Computed values

At the r2SCAN meta-GGA level, Ge (Fd-3m) with Ga on 1.56% of the Ge sites (6.8×10²⁰ cm⁻³) (periodic array of neutral dopants, at the undoped r2SCAN lattice, site symmetry -43m) (remark: not checked against measurements) shows a mean radius R$_{1}$ of the first coordination shell of Ga of 2.430 angstrom, a displacement of the Ga atom from its ideal lattice site of 0.00 angstrom and an average distance from the original host atom to its nearest neighbors before substitution of 2.458 angstrom.
At the r2SCAN meta-GGA level, Ga-substituted Ge (Fd-3m, dopant site fraction 3.12%, dopant density 1.4×10²¹ cm⁻³) (periodic dopant array, charge state q = 0, cell fixed to the undoped r2SCAN lattice, local symmetry -43m) (remark: not checked against measurements) shows a mean radius R$_{1}$ of the first coordination shell of Ga of 2.436 angstrom, a displacement of the Ga atom from its ideal lattice site of 0.00 angstrom and an average distance from the original host atom to its nearest neighbors before substitution of 2.458 angstrom.